Computed values

NbSi5C6 (space group P3m1, trigonal) | PET-OMat-S (machine-learned potential) | bulk modulus K 199 GPa
Zr3Al (space group Pm-3m) | EAM (force field) | bulk modulus K 85 GPa
HfMo5N6 (space group C2/m, monoclinic) | PET-OMAD-S (machine-learned potential) | bulk modulus K 323 GPa
ordered InSe0.25S0.75 (space group P3m1, trigonal) | PBE+D3(BJ) | bulk modulus K 29 GPa
Ta2MoN3 (space group P-6, hexagonal) | MACE-MPA-0 (machine-learned potential) | bulk modulus K 292 GPa
CSiO4 (space group C222_1, orthorhombic) | MACE-MPA-0 (machine-learned potential) | bulk modulus K 54 GPa
HfZrTi2Si4 (space group Pm, monoclinic) | PET-OMAD-S (machine-learned potential) | bulk modulus K 143 GPa
Ca3AsN (space group Pm-3m) | SevenNet-l3i5 (machine-learned potential) | bulk modulus K 53 GPa